Computed values

- cadmium beryllium selenide Cd<sub>3</sub>BeSe<sub>4</sub> (space group I-42m): r²SCAN, Reuss's bound at 300 K r2SCAN Reuss-averaged bulk modulus at room temperature 55.8 GPa